Simulation summary

compound	symmetry	case	method	remark	reduction of the lattice thermal conductivity at 300 K [%]	added thermal resistivity at 300 K [m K/kW]
4H-SiC	P63mc	Sb on C's site, 4H polytype, hexagonal (h) C site, neutral, 1 unpaired electron, 1e20 defects/cm³, averaged over directions	HSE06 (partly with r²SCAN force constants) + T-matrix and Boltzmann transport	the same calculation in r2SCAN missed its lab check; leaves out scattering by the defect's spin or reorientation; from a small supercell, whose images affect the defect strongly	68	4.6